Calculated properties

With MACE-MPA-0 (machine-learned potential), we obtain for an As substitutional on N (site 3 of 4) in ordered In0.5Ga0.5N (No. 7) (1 in 16) a substitutional energy of 1.54 eV.
Calculations on intermetallic CrCo5Ga4(110) surface (No. 123) (8.0 Å film) with PBEsol yield a workfunction of 4.88 eV.